Calculated properties

## θ-Al₂O₃, defect pair of substitutional N on the O site and a vacancy on the Al sublattice, charge 0, spin 1, on the Al site with 4 O at a mean 1.77 Å and the O site with 3 Al at a mean 1.83 Å, about Cs symmetry, nucleus: Al with 6 O at 1.84 to 2.02 Å, 2.64 Å from the atom with the most spin, mean of 2 alike
PBEsol on HSE06 geometries results
quadrupole coupling constant CQ(²⁷Al): 3.65 MHz
net unpaired spin inside the atomic Voronoi polyhedron: 0.017 electrons